DFT results

formula & case & method & remark & vertical optical transition energy for electron ionization at q = -2 [eV] \\
\hline
m-hafnium oxide & H interstitial defect next to an Al atom occupying a Hf lattice site, net spin 1 μB at charge -1 and 0 μB at charge -2, in a metastable form at charge -2 & HSE06 hybrid DFT & one charge is never the lowest (negative U); a lower electronic state was found; one charge would lose its carrier to a band; depends on the cell's size; such energies were too low in their lab check & 0.76 \\